Simulation summary

Within PBEsol on HSE06 geometries, substitutional tungsten on the hafnium site neighboring substitutional zirconium on the hafnium site in monoclinic hafnia [P2₁/c, #14] (charge 0, spin 1, about C1 symmetry, nucleus: Hf with 7 O at 2.05 to 2.24 Å, 3.42 Å from the atom with the most spin) (remark: hardly checked against measurements for such a metal; the isotropic part lacks core polarization) is found to have a ¹⁷⁷Hf Fermi contact hyperfine interaction of 6.74 MHz and a ¹⁷⁷Hf anisotropic hyperfine parameter b (A∥ = a + 2b) of 0.19 MHz.